First-principles data

DD-PBE0 gives the barium cerium platinum oxide Ba₂CePtO₆ (Fm-3m, no. 225) a calculated widest gap near the Fermi level of 3.094 eV and a calculated gap between filled and empty levels of 3.094 eV. BEEF-vdW predicts that the strontium scandium arsenide SrScAs (I4/mmm, no. 139) has a density of states within about 0.2 eV of the Fermi level of 1.182 states/eV per atom. r2SCAN gives substitutional antimony on the selenium site (SbSe) in S₆Se₂Sn₃Ti (C2, no. 5) (1/4 substitution) (remark: doubtful: the cells may differ in a second way, such as a distortion that only some of them made, so their differences needn't come from the stated change) a mean distance from the doped site to its 3 nearest neighbours of 2.881 Å. HSE06 predicts that the (10-11) face of IrRh₄ intermetallic (R-3m, no. 166) (t_film = 9.3 Å) has a calculated band gap of 0.00 eV. PBEsol predicts that a neutral molybdenum-site vacancy (v_Mo) in VWMoMn intermetallic (F-43m, no. 216) (pure-element reservoirs, 32-atom supercell) (remark: doubtful: the cells may be in different spin or electronic states, so their differences needn't come from the stated change) has a formation energy of 2.20 eV. HSE06 gives the (010) surface of Ti5NbCo6 (Immm) (9.7 Å film) a density of states within about 0.2 eV of the Fermi level of 0.453 states/eV per atom. PBEsol gives AlGaO3 (P61) a volume of 12.8 Å³/atom. r²SCAN+D3(BJ) gives substitutional indium on the silicon site (InSi) in silicon phosphide (P-3m1, no. 164) (1/18 substitution) a lattice constant a of 3.561 Å, a lattice constant c of 7.367 Å, a mean distance from the doped site to its 4 nearest neighbours of 2.491 Å and a change in volume per atom of -1.130 %. r²SCAN+rVV10+SOC predicts that a freestanding sheet of NbS₃SeW (P2₁/m, no. 11) (number of layers: 2) has a work function of 5.79 eV. r²SCAN+D3(BJ) predicts that ordered CsBr₀.₆I₀.₄ (C2/m, no. 12) has a calculated widest gap near the Fermi level of 4.553 eV and a calculated gap between filled and empty levels of 4.553 eV. r²SCAN-L predicts that PtPd₃Au₂ intermetallic (P4/mmm, no. 123) has a density of states within about 0.4 eV of the Fermi level of 1.098 states/eV per atom. r2SCAN gives the (010) face of silver thallium chromium chloride AgTl₂CrCl₆ (C2/m, no. 12) (t_film = 6.9 Å) a largest spin moment on one atom of 2.923 μB.